Calculated properties

[DFT (LDA)] CaMnRuSi2 in I-4m2, spins parallel: magnetic moment = 0.43 Bohr magnetons per atom
[DFT-r2SCAN] WSiO4 in Pmmm, Pmm2 order with 50% unlike pairs: formation enthalpy = -2.29 eV per atom